Calculations on MgHg2Se3 (space group Imm2) with r2SCAN yield an E_f of -0.65 eV per atom.